Crystal	Symmetry	System	Functional	Remark	Result
β-zirconium monosilicide	-	isolated Co solute atom	DFT (r2SCAN)	-	heat of solution of Co 0.03 eV; heat of solution of Co at saturation 0.59 eV; change of volume by one atom of Co 0.7 Å³; binding energy of Co with a vacancy -0.77 eV
In3VO6	R-3	-	DFT (r2SCAN)	the magnetic order is undecided	net moment 0.00 μB per atom
In3GaO6	Ia-3	-	hybrid DFT (HSE06)	-	net moment 0.00 μB per atom
Zr4MoC5	R-3m	-	DFT (PBEsol)	-	energy of formation -0.73 eV per atom
Bi24V2O41	P222	lithium substituting for bismuth (Li_Bi)	the study of a defect (r2SCAN, along one configuration coordinate)	-	width of the defect's emission band at half its height, at 300 K 0.55 eV; defect's Huang-Rhys factor 16.1
Bi3AlO6	Cmc21	-	HSE06 with spin-orbit coupling where it matters, over all directions	-	mean electron mass 1.51 electron masses
MgHgCd2Se4	I-42m	-	hybrid DFT (HSE06)	-	energy of formation -0.81 eV per atom
MgZr4N5	I4/m	fluorine interstitial (F_i)	DFT (PBEsol)	-	binding energy of one added F atom 0.22 eV; volume that one added F atom takes up 10.9 Å³; change of the cell's net moment with one F atom added 0.00 μB
Mg15PdS16	Im-3m	-	r2SCANh	-	largest atomic moment 1.08 μB; magnetisation 0.00 T
Nb2Se3	P21/m	-	r2SCAN+rVV10	-	elongation of the equilibrium shape 1.04; flatness of the equilibrium shape 2.25; share of the equilibrium shape on its main form of face 53 %; mean surface energy of the equilibrium shape 0.577 J/m²; formation energy of a 5 nm particle -0.903 eV per atom; sphericity of the equilibrium shape 0.77
AuCu3-type GdSn3(111)	-	-	DFT (r2SCAN)	on (111), O next to Gd, H to Gd and Sn	barrier to splitting adsorbed H2O in r2SCAN 1.01 eV; barrier to splitting gaseous H2O in r2SCAN 0.22 eV; energy of H2O's fragments side by side in r2SCAN -0.31 eV; transition-state energy for splitting H2O in r2SCAN 0.223 eV
ThNiAl(11-20)	P-62m	without spin polarization	DFT (r2SCAN)	-	surface energy 1.53 J/m²
wurtzite cadmium monosulfide	-	iron substituting for cadmium (Fe_Cd)	the study of a defect in DD-RSH-CAM (with r2SCAN+rVV10's lattice and size correction)	-	defect's donor level by DD-RSH-CAM, below the conduction-band bottom 1.88 eV; defect's deepest level by DD-RSH-CAM, from the nearer band edge 0.94 eV
Y3BiO7(011)	Cmcm	-	DFT (r2SCAN)	-	surface energy 0.89 J/m²
ZrSnO4	Cmmm	-	hybrid DFT (HSE06)	-	computed least direct gap 3.96 eV; density 6.10 g/cm³; energy above competing phases 35 meV/atom
Zn8Sc15RhO32	R-3m	-	hybrid DFT (HSE06)	-	volume 11.8 Å³ per atom
Zr2Co2Ga	Immm	-	DFT (r2SCAN)	-	largest atomic moment 1.03 μB; magnetisation 0.23 T; size of the spin polarisation at Fermi level 24 %; lead of parallel spins over the best other order 18 meV per magnetic atom
BaBi2O4	C2/m	-	hybrid DFT (HSE06)	-	computed band gap 3.91 eV
Sr8As5I	I-4	-	r2SCAN+rVV10	-	bulk modulus 38 GPa
Sc4PtGe3	Pmm2	-	DFT (r2SCAN)	-	bulk modulus 104 GPa
BaMgBiF	P4/nmm	-	an optimally tuned hybrid (PBE-based, with a spin-orbit correction)	-	computed excess of the least direct gap over the band gap, by the optimally tuned hybrid 0.00 eV
V36Rh17AlC18	P-6m2	-	DFT (r2SCAN)	-	shear modulus 107 GPa; Young's modulus 282 GPa
Rh5Sn3(201)	Pbam	-	DFT (r2SCAN)	on (201), next to Rh	barrier to splitting adsorbed H2O in r2SCAN 0.88 eV; barrier to splitting gaseous H2O in r2SCAN 0.36 eV; transition-state energy for splitting H2O in r2SCAN 0.364 eV
Hf3Ni4Ge4	Immm	-	DFT (r2SCAN)	-	volume 14.6 Å³ per atom